DFT results

TASK gives Nb_Hf near the a-HfO2/a-SiO2 interface (0.2 Å into the amorphous HfO2 from interface 2, at a site bonded to 7 O) (remark: one site in one model; the same calculation in HSE06 missed its lab check) a Fermi level above the amorphous HfO2 VBM at which charge states +1 and 0 have equal formation energy of 2.81 eV.